First-principles data

Calculations on a single Ir adatom at an A step (with a square microfacet), with In in every second site of its edge, of Ir(111) with RPBE (remark: the adatom is metastable, as it's lower once it enters or rearranges the surface; the added element's arrangement is assumed) yield an E(step foot) − E(terrace) of -1.228 eV.
With RPBE, we obtain for a single Mo adatom at an A step (with a square microfacet) of Cu(111) (remark: the adatom is metastable, as it's lower once it enters or rearranges the surface) an E(step foot) − E(terrace) of -0.715 eV.
Calculations on a single Ir adatom at a close-packed step of fcc Co(100) with RPBE (remark: the adatom is metastable, as it's lower once it enters or rearranges the surface) yield an E(step foot) − E(terrace) of -0.272 eV.
Calculations on Mo adatom at a close-packed W(110) step with r2SCAN+rVV10 (remark: the slab's magnetism may be an artefact) yield an E(step foot) − E(terrace) of -0.481 eV.
Calculations on Mo/Mo(110), single adatom at a close-packed step with alternating Mo and Ge edge atoms with RPBE (remark: the adatom is metastable, as it's lower once it enters or rearranges the surface; the added element's arrangement is assumed) yield an E(step foot) − E(terrace) of -0.287 eV.
With PBEsol, we obtain for a single ruthenium adatom at a B step with a triangular microfacet on Ru(0001), with Al in every third edge site (remark: functionals disagree on its spin; the added element's arrangement is assumed) an E(step foot) − E(terrace) of -0.566 eV.
Calculations on a single Rh adatom at a B-type step on Rh(111) with Ag in every other edge site with r2SCAN+rVV10 (remark: the adatom is metastable, as it's lower once it enters or rearranges the surface; the slab's magnetism may be an artefact; the added element's arrangement is assumed) yield an E(step foot) − E(terrace) of -0.832 eV.
With PBEsol, we obtain for a single Al adatom at a B-type step on Al(111) an E(step foot) − E(terrace) of -0.702 eV.